- ZrCp(NMe2)3 adsorbed on 4H-SiC(0001), with one H on each top Si atom, molecular adsorbate, areal density 1.02 nm⁻²: rev-vdW-DF2//r2SCAN+rVV10 (remark: not checked against measurements) adsorption energy E_ads (negative = exothermic) -0.59 eV
- a shorted capacitor of tetragonal (P4mm) BaTiO3 (001) between RuO2-ended SrRuO3(001) electrodes, 21 cation planes thick, ending in BaO, cubic perovskite SrRuO3 strained to fit the film, abrupt single-domain model: LDA on r2SCAN+rVV10 geometries (remark: the same calculation in HSE06 missed its lab check; sensitive to spin; a band edge is near the Fermi level in r2SCAN+rVV10, so carriers may spill into the film) n-type SBH (polarization away from the interface) 0.77 eV, electron Schottky barrier height with polarization pointing toward the interface 0.01 eV, p-type Schottky barrier with polarisation pointing away from the interface 0.99 eV, hole barrier Φ_h at the interface with positive bound polarization charge 1.75 eV